Computed values

- ordered AlP0.5As0.5 (space group R3m, No. 160), (11-20) face, 17.8-Å-thick slab: MACE-MPA-0 (machine-learned potential) surface energy γ 0.71 J/m^2
- ordered Ga0.6Al0.4As0.6Sb0.4 (space group R3m, No. 160), (11-20) face, 6.2-Å-thick slab: PET-OMat-S (machine-learned potential) surface energy γ 0.53 J/m^2
- hexagonal yttrium disilicide, (11-20) face, 6.1-Å-thick slab: WC (remark: doubtful: it includes the strain energy of another functional's geometry) surface energy γ 0.83 J/m^2
- wurtzite InN (space group P63mc), (11-20) surface, 10.7 Å film: PBEsol+D3 (remark: doubtful: it includes the strain energy of another functional's geometry) surface energy γ 1.59 J/m^2
- TiAu3 (space group I4/mmm, No. 139), (100) face, 8.5-Å-thick slab: PET-OMat-S (machine-learned potential) surface energy γ 1.22 J/m^2
- bcc tantalum metal, (001) face, 4.9-Å-thick slab: DFT-PBEsol surface energy γ 2.76 J/m^2; vs experimental value: Ta (bcc, Im-3m): mean surface energy = 2.9 J/m² (value for 0 K)
- 2H-AuAlO2 (space group P63/mmc, No. 194), (10-10) face, 5.1-Å-thick slab: DFT-PBE surface energy γ 0.75 J/m^2
- RhNiAs (space group P4/nmm), (001) surface, 12.2 Å film: DFT-PBEsol surface energy γ 1.71 J/m^2